Computed values

1. GeOSr3 (space group No. 62), Se dopant on an O site (Se_O), 1 in 8: HSE06 calculated widest gap near the Fermi level 1.103 eV, calculated gap between filled and empty levels 1.103 eV
2. PtPu2 (space group No. 62), (010) face, 8.2 Å film: optPBE-vdW work function 3.08 eV
3. Fe8N, slab model of the (101) surface, about 8 Å thick, with Mn for the outermost Fe: PBEsol+DMFT calculated band gap 0.00 eV
4. Ni3Si (space group Pm-3m): r2SCAN+rVV10 formation energy -0.45 eV/atom [expt.: formation enthalpy -148.5 kJ/mol (L12)]
5. Cl4Hg2K2O3S (space group No. 11), neutral missing O atom (V_O) (2-fold site), 24-atom cell, from the pure elements: HSE06 formation energy 2.56 eV
6. Pt2NiGe4 (space group R-3m), neutral Ge vacancy (6-fold site), 28-atom cell: PBEsol density of states within about 0.4 eV of the Fermi level 0.389 states/eV per atom
7. Co4Ni3Ru (space group No. 25), (110) face, 10.1 Å film: HSE06 (remark: doubtful: it includes the strain energy of another functional's geometry) surface energy 1.70 J/m2
8. C6GeSi6Sn (space group No. 8), neutral interstitial Sn (Sn_i), 28-atom cell, from the pure elements: BEEF-vdW (remark: doubtful: it includes the strain energy of another functional's geometry) formation energy 9.35 eV
9. In3Rh2Sc3 (space group No. 189), (10-10) face, 12.8 Å film: PBEsol surface energy 1.63 J/m2
10. 3R-AgAlO2, Rh dopant on an Ag site (Rh_Ag), 1 in 7: DD-RSH-CAM calculated gap between filled and empty levels 2.159 eV, net spin moment of the cell 0.000 μB, largest spin moment on one atom 0.000 μB
11. Al4Au3SbSr2 (space group No. 115), neutral H interstitial (H_i), 30-atom cell, from the pure elements: PET-OMAD-S (machine-learned potential) formation energy 0.02 eV
12. AgAu2Ga2Sc (space group No. 164), (11-20) face, 6.7 Å film: PBEsol work function 4.59 eV
13. AuInNi4Zn2 (space group No. 65): PET-OMat-S (machine-learned potential) (remark: doubtful: the cell and its end members may not have kept one structure) energy of mixing from Ni2AuZn and Ni2InZn in the I4/mmm structure -7.448 meV/atom
14. Al3La9N2 (space group No. 164), Ga dopant on an Al site (Ga_Al) (site 2 of 2), 1 in 6: PBEsol density of states within about 0.4 eV of the Fermi level 0.899 states/eV per atom
15. AlCu3In2Se6 (space group No. 5): HISS+SOC calculated band gap 1.36 eV
16. NbO6RuSr2 (space group No. 225), Fe dopant on a Ru site (Fe_Ru), 1 in 4: optB88-vdW density of states within about 0.4 eV of the Fermi level 0.315 states/eV per atom, spin polarisation near the Fermi level -29.37 %, net spin moment of the cell 7.604 μB, largest spin moment on one atom 3.768 μB